Calculated properties

reaction Ir(Me-amd)(CO)2* + O* → Ir(Me-amd)(CO)* + CO2* on Ir(111) precovered with 7.4 O per nm², 1.61 nm² cell, Me-amd: N,N'-dimethylacetamidinate | harmonic transition-state theory on RPBE//rev-vdW-DF2 (remark: the barrier may be too high, as the path starts above the reactants' lowest state; the barrier may be too low, as DFT didn't follow the whole path; DFT didn't follow the whole path; may be too fast, as any rise to the separated fragments isn't counted) | log10(kf/s⁻¹) at 200 °C, per site at unit coverages: -1.2 | log10(kf/s⁻¹) at 300 °C, per site at unit coverages: 1.6 | log10(kf/s⁻¹) at 400 °C, per site at unit coverages: 3.5
elementary step CF3CCHC(CF3)O* → CF3CCHC(CF2)O* + F* on the Al/Cu-terminated θ-CuAl2(101) surface | harmonic transition-state theory on r2SCAN+rVV10//rev-vdW-DF2 (remark: the same calculation in rev-vdW-DF2 missed its lab check on barriers) | log10 k_fwd (s⁻¹) at 200 °C: 11.0 | log10 k_fwd (s⁻¹) at 300 °C: 11.3 | log10 k_fwd (s⁻¹) at 400 °C: 11.5 | 300 °C reverse rate constant per site at unit coverages, log10(k/s⁻¹): -2.9
elementary step SiH3Cl* → SiH2Cl* + H* on CoSi(100) (Co/Si termination, CO precoverage 3.4 nm⁻²), supercell area of 1.17 nm² | harmonic transition-state theory on RPBE//rev-vdW-DF2 (remark: it may split as it lands) | log10 k_fwd (s⁻¹) at 200 °C: 10.2 | log10 k_fwd (s⁻¹) at 300 °C: 10.7 | log10 k_fwd (s⁻¹) at 400 °C: 11.2
the reaction Ni(CH3C(O)CHC(CH2)O)(acac)* → Ni(acac)* + CH3C(O)CHC(CH2)O* on Al-terminated NiAl(100), acac: acetylacetonate | harmonic transition-state theory on optB88-vdW//rev-vdW-DF2 (remark: the same calculation in rev-vdW-DF2 missed its lab check on barriers; the barrier may be far too high, as the path may not begin at the reactant's lowest pose) | log10 k_fwd (s⁻¹) at 200 °C: 5.3 | log10 k_fwd (s⁻¹) at 300 °C: 6.9 | log10 k_fwd (s⁻¹) at 400 °C: 7.9 | 300 °C reverse rate constant per site at unit coverages, log10(k/s⁻¹): -2.9
cleavage of one Al–N(CH3)2 bond in adsorbed Al(N(CH3)2)3 to give Al(N(CH3)2)2* + N(CH3)2* on the Al-terminated RuAl(100) slab precovered by 11.2 F atoms per nm², supercell area of 1.61 nm² | harmonic transition-state theory on optB88-vdW//rev-vdW-DF2 (remark: the same calculation in rev-vdW-DF2 missed its lab check on clean surfaces' barriers; the layer rearranges into a higher form than its reference, and a lower one may exist; the barrier may be too high, as the path starts above the reactants' lowest state; the search may have missed a lower arrangement of the layer; may be too fast, as any rise to the separated fragments isn't counted) | log10 k_fwd (s⁻¹) at 200 °C: 3.1 | log10 k_fwd (s⁻¹) at 300 °C: 5.2 | log10 k_fwd (s⁻¹) at 400 °C: 6.8
reaction Al(acac)* → Al* + acac* on Al-terminated Ni2Al3(10-11), acac: acetylacetonate | harmonic transition-state theory on rev-vdW-DF2 (remark: this method missed its lab check on barriers) | log10 k_fwd (s⁻¹) at 200 °C: 4.2 | log10 k_fwd (s⁻¹) at 300 °C: 5.8 | log10 k_fwd (s⁻¹) at 400 °C: 6.8 | 300 °C reverse rate constant per site at unit coverages, log10(k/s⁻¹): 2.9
the reaction SiCl3OC(CH3)(CHC(CH3)(O))* → SiCl2OC(CH3)(CHC(CH3)(O))* + Cl* on Ni/Si-terminated NiSi(010) (axes b < a < c) | harmonic transition-state theory on rev-vdW-DF2 (remark: this method missed its lab check on barriers; a lower, chelated state may have been missed) | log10 k_fwd (s⁻¹) at 200 °C: 5.9 | log10 k_fwd (s⁻¹) at 300 °C: 7.1 | log10 k_fwd (s⁻¹) at 400 °C: 8.0
HI* + F* → HF* + I* on Mo(110) predosed to 10.7 F per nm², supercell area of 1.12 nm² | harmonic transition-state theory on rev-vdW-DF2 (remark: this method missed its lab check on clean surfaces' barriers; an adsorbed state may be short-lived; the layer rearranges into a higher form than its reference, and a lower one may exist; the layer has a lower arrangement that the search missed) | log10(kf/s⁻¹) at 200 °C, per site at unit coverages: 10.3 | log10(kf/s⁻¹) at 300 °C, per site at unit coverages: 10.6 | log10(kf/s⁻¹) at 400 °C, per site at unit coverages: 10.9 | 300 °C reverse rate constant per site at unit coverages, log10(k/s⁻¹): 3.0
Al(C2H5)Cl2* → Al(C2H5)Cl* + Cl* on η2-CuAl(001) (Al/Cu-terminated, axis convention b < c < a) | harmonic transition-state theory on RPBE//rev-vdW-DF2 | log10 k_fwd (s⁻¹) at 200 °C: 7.8 | log10 k_fwd (s⁻¹) at 300 °C: 8.8 | log10 k_fwd (s⁻¹) at 400 °C: 9.5 | 300 °C reverse rate constant per site at unit coverages, log10(k/s⁻¹): 9.5 | log10 of the reaction probability per gas-surface collision at 300 °C: 0.0
(CH3)3CNH2* → CH3C(CH2)(CH3)NH2* + H* on acac-precovered Rh(111) (1.9 acac/nm²), 1.57 nm² cell, acac: acetylacetonate | harmonic transition-state theory on rev-vdW-DF2 (remark: this method missed its lab check on clean surfaces' barriers; may be too fast, as any rise to the separated fragments isn't counted) | log10 k_fwd (s⁻¹) at 200 °C: 6.9 | log10 k_fwd (s⁻¹) at 300 °C: 7.9 | log10 k_fwd (s⁻¹) at 400 °C: 8.6
loss of a C atom from CC(O)CHC(O)O* to the Pt(111) surface, leaving OC(O)CHCO* + C* | harmonic transition-state theory on optB88-vdW//rev-vdW-DF2 (remark: the same calculation in rev-vdW-DF2 missed its lab check on barriers) | log10 k_fwd (s⁻¹) at 200 °C: 6.8 | log10 k_fwd (s⁻¹) at 300 °C: 8.0 | log10 k_fwd (s⁻¹) at 400 °C: 8.8 | 300 °C reverse rate constant per site at unit coverages, log10(k/s⁻¹): 3.3
the reaction Ru(Me-amd)2(CO)2* → Ru(Me-amd)2(CO)* + CO* on Ru(0001) precovered with 1.9 Me-amd per nm², 1.59 nm² cell, Me-amd: N,N'-dimethylacetamidinate | harmonic transition-state theory on rev-vdW-DF2 (remark: this method missed its lab check on clean surfaces' barriers; no saddle, as the path falls straight to the products; may be too fast, as any rise to the separated fragments isn't counted) | log10 k_fwd (s⁻¹) at 200 °C: 12.3 | log10 k_fwd (s⁻¹) at 300 °C: 12.4 | log10 k_fwd (s⁻¹) at 400 °C: 12.5 | log10 γ (reaction probability per gas-phase collision with the surface, no blocking by the layer, 300 °C): 0.0
H loss from SiH4* to form SiH3* and H* on the Si-terminated (111) facet of C54-type TiSi2 already bearing 10.3 Cl adatoms per nm², supercell area of 1.36 nm² | harmonic transition-state theory on r2SCAN+rVV10//rev-vdW-DF2 (remark: the same calculation in rev-vdW-DF2 missed its lab check on clean surfaces' barriers; the surface itself rearranges; the layer rearranges into a lower form than its reference; the layer has a lower arrangement that the search missed; counts from the reactant's rearranged layer; the top may be too high, as its layer is in a higher form than the reactant's; may include a further rebuilding of the surface) | log10 k_fwd (s⁻¹) at 200 °C: 1.0
the reaction CHCCHCHCHC* → CHCCH* + CHCHC* on N/Ti-terminated TiN(100) | harmonic transition-state theory on optB88-vdW//rev-vdW-DF2 (remark: the same calculation in rev-vdW-DF2 missed its lab check on barriers) | log10 k_fwd (s⁻¹) at 200 °C: -1.8 | log10 k_fwd (s⁻¹) at 300 °C: 0.8 | log10 k_fwd (s⁻¹) at 400 °C: 2.7 | 300 °C reverse rate constant per site at unit coverages, log10(k/s⁻¹): 8.2
reaction Hf(N(CH3)2)2(NH3)(Cp)* → Hf(N(CH3)2)2(NH2)(Cp)* + H* on Hf/N-terminated HfN(100) | harmonic transition-state theory on RPBE//rev-vdW-DF2 (remark: the barrier may be too low, as DFT didn't follow the whole path) | log10 k_fwd (s⁻¹) at 200 °C: 5.1 | log10 k_fwd (s⁻¹) at 300 °C: 6.5 | log10 k_fwd (s⁻¹) at 400 °C: 7.5 | 300 °C reverse rate constant per site at unit coverages, log10(k/s⁻¹): -9.7
reaction Co(EtCp)2* → Co(cyclo[C(CHCH3)CHCHCHCH])(EtCp)* + H* on Si-terminated CoSi2(111) precovered with 16.1 Si per nm², supercell area of 1.49 nm² | harmonic transition-state theory on rev-vdW-DF2 (remark: this method missed its lab check on clean surfaces' barriers; may be too fast, as any rise to the separated fragments isn't counted) | log10 k_fwd (s⁻¹) at 200 °C: 1.1 | log10 k_fwd (s⁻¹) at 300 °C: 3.2 | log10 k_fwd (s⁻¹) at 400 °C: 4.7 | log10 of the reaction probability per gas-surface collision at 300 °C: -2.0